Calculated properties

crystal & space group & functional & E(VB) − E(VB−1) [eV] \\
\hline
C$_{10}$H$_9$BrO$_2$ & #2 & r²SCAN+rVV10 & 0.02 \\
Sr$_2$CaTi$_3$O$_9$ & #123 & r²SCAN & 0.00 \\
SrSn$_5$Se$_6$ & #12 & r²SCAN+rVV10 & 0.49 \\
CaZnO$_2$ & #62 & r²SCAN & 0.00 \\
Rb$_2$Sr$_2$WO$_6$ & #12 & r²SCAN & 0.10 \\
CsLiTiO$_3$ & #63 & r²SCAN & 0.01 \\
glaserite-type Na$_2$BaMg(PO$_4$)$_2$ & #164 & r²SCAN & 0.00 \\
AuInSnSe$_3$ & #63 & r²SCAN+rVV10 & 0.39 \\
Cs$_2$SrBr$_3$Cl & #71 & r²SCAN+rVV10 & 0.00 \\
C16H13ClOS & Cc & r²SCAN+rVV10 & 0.17 \\
Li$_2$PbSnBr$_6$ & #146 & r²SCAN+rVV10 & 0.43 \\
TiP$_4$O$_{12}$ & #15 & r²SCAN & 0.02 \\
Ca$_2$RhH$_5$ & #107 & r²SCAN & 2.13 \\
CsTlCu$_2$I$_4$ & #23 & r²SCAN+rVV10 & 0.14 \\
NaSrAlH6 & F-43m & r²SCAN & 2.21 \\
FeSi$_4$P$_4$ & #1 & r²SCAN & 0.03 \\
AuScS2 & C2/c & r²SCAN & 0.06 \\
K$_4$RaU$_3$O$_{12}$ & #166 & r²SCAN & 0.00 \\
RbK3Au2Bi2 & Pm, no. 6 & r²SCAN+rVV10 & 0.40 \\
YAgTe2 & P3m1 & r²SCAN+rVV10 & 0.00 \\
FrBi$_2$F$_7$ & #65 & r²SCAN & 0.89 \\
CaSiSe$_3$ & #14 & r²SCAN+rVV10 & 0.16 \\
YAlH$_6$ & #166 & r²SCAN & 0.00 \\
NaAcFeH$_6$ & #156 & r²SCAN & 0.29 \\
Ca3SiAs4 & Pnma & r²SCAN & 0.00 \\
Cu$_2$GeS$_3$ (copper germanium sulfide) & #43 & r²SCAN & 0.03 \\
In$_2$S$_3$ (indium sulfide) & #70 & r²SCAN & 0.00 \\
Na$_4$MoO$_2$N$_2$ & #2 & r²SCAN & 0.00 \\
Rb3CeHo3Se8 & R-3m & r²SCAN+rVV10 & 0.00 \\
C$_{15}$H$_9$BrN$_2$O$_3$S & #2 & r²SCAN+rVV10 & 0.19 \\
Fr$_4$KCl$_5$ & #71 & r²SCAN+rVV10 & 0.00 \\
ordered Mg$_{0.5}$Hg$_{0.5}$Se & #160 & r²SCAN+rVV10 & 0.00 \\